Task: estimate the r²SCAN with HSE06 band edges result for carbon incorporated on the oxygen sublattice (C_O) in B2Ba4N4O (Cmce, No. 64).
Answer: trap level E_t − E_v (4+/3+) 1.27 eV, trap depth E_c − E_t (4+/3+) 2.73 eV, trap level E_t − E_v (+/0) 1.60 eV, trap depth E_c − E_t (+/0) 2.41 eV, trap level E_t − E_v (0/−) 2.49 eV and trap depth E_c − E_t (0/−) 1.52 eV

Task: estimate the HSE06 result for hydrogen at an interstitial site (H_i) in BiHoPd (F-43m, No. 216) (remark: 4f levels left out).
Answer: trap level E_t − E_v (0/−) 0.00 eV and trap depth E_c − E_t (0/−) 0.14 eV